{"formula": "Nb4Mo", "sg": "I4/m", "case": "(110) surface, 20.6 Å film", "xc": "HSE06 hybrid DFT", "workfunction [eV]": 3.67}
{"formula": "Hf5 Mo1 Ru4", "sg": "P4/mmm, No. 123", "case": "(110) surface plane, film 4.5 angstroms in thickness", "xc": "r2SCAN meta-GGA", "workfunction [eV]": 3.99}
{"formula": "WMo9", "sg": "P4/mmm", "case": "(110) surface, 4.4 Å film", "xc": "r2SCAN+SOC", "workfunction [eV]": 4.47}
{"formula": "Au3 Pd4 Sn1", "sg": "I4/mmm, No. 139", "case": "(100) surface plane, film 8.4 angstroms in thickness", "xc": "r2SCAN+D3(BJ)", "workfunction [eV]": 4.96}
{"formula": "C3 O2 Zr6", "sg": "C2/m, No. 12", "case": "(110) surface plane, film 4.7 angstroms in thickness", "xc": "DFT (PBEsol)", "workfunction [eV]": 3.32}
{"formula": "Ca1 Mg1 Sb2", "sg": "Pmmn, No. 59", "case": "(100) surface plane, film 10.9 angstroms in thickness", "xc": "r2SCAN+D3(BJ)", "workfunction [eV]": 4.09}
{"formula": "Ga1 Mn1 Ni3", "case": "(110)-oriented slab, thickness ≈ 8 Å, indices referred to the ordered cell, Au substituted for the outermost Ni", "xc": "DFT (PBEsol)", "workfunction [eV]": 4.71}
{"formula": "ordered Hf0.5Ti0.5WO4", "sg": "Imm2, No. 44", "case": "(100) surface plane, film 10.1 angstroms in thickness", "xc": "HSE06 hybrid DFT", "workfunction [eV]": 4.14}